Computed values

the Σ3 (110) twist grain boundary in diamond-cubic Si by HSE06 hybrid DFT (remark: from thin grains and few k-points, so it can be tenths of an eV off) → calculated band gap 1.35 eV, highest occupied level relative to the bulk valence band maximum -0.05 eV, lowest empty level relative to the bulk conduction band minimum 0.16 eV